{"compound": "Al₂Nb₃C", "space_group": "P4₁32, No. 213", "method": "r2SCAN+rVV10", "bulk modulus B0 [GPa]": 202}
{"compound": "normal spinel In₂MgO₄", "method": "r²SCAN", "volume per atom [Å3/atom]": 12.8}
{"compound": "BiCa₃I₃", "space_group": "P2₁/m, No. 11", "system": "H interstitial", "method": "r2SCAN+rVV10, against HSE06's band edges", "acceptor CTL w.r.t. VBM [eV]": 0.59, "min(ET − EV, EC − ET) for the deepest defect level [eV]": 0.59}
{"compound": "VHfS₃", "space_group": "C2/m, No. 12", "method": "r²SCAN", "largest site-resolved magnetic moment [Bohr magnetons]": 2.25, "μ_0M_s [T]": 0.00, "energetic preference for ferromagnetism over the lowest-lying alternative ordering [meV per magnetic atom]": -137}
{"compound": "SnLa₂Pb₄Te₉", "space_group": "C2/m, No. 12", "system": "(001)-oriented surface", "method": "r2SCAN+rVV10", "surface formation energy [J/m2]": 0.25}
{"compound": "Zn₃MgAs₃", "space_group": "Imm2, No. 44", "method": "r²SCAN", "bulk modulus B0 [GPa]": 62}
{"compound": "In₈Cd₄CuAg₄Li₃S₂₀", "space_group": "I4̄, No. 82", "method": "r²SCAN", "formation energy per atom [eV per atom]": -0.77}
{"compound": "Hf₂Sc₁₃CsSe₁₂S₁₂", "space_group": "P2/m, No. 10", "method": "r2SCAN+rVV10", "net magnetization [Bohr magnetons per atom]": 0.00}
{"compound": "SnLa", "space_group": "I4₁/amd, No. 141", "method": "r²SCAN", "theoretical density [g/cm³]": 6.61, "E_compound − E_competing phases [meV/atom]": 18, "E_coh [eV per atom]": 4.50, "electronic density of states at the Fermi level N(EF) [per eV per atom]": 0.90}
{"compound": "K₂HfAs₂O₈", "space_group": "P3̄, No. 147", "method": "r²SCAN", "bulk modulus B0 [GPa]": 41}
{"compound": "GeSi₉", "space_group": "I4̄, No. 82", "method": "r²SCAN", "volume per atom [Å3/atom]": 20.4}
{"compound": "Ag₂Se", "space_group": "P2₁/c, No. 14", "method": "HSE06", "calculated min. direct gap [eV]": 0.81, "experiment": "Ag2Se (P212121): band gap = 0.08 eV (293 K)"}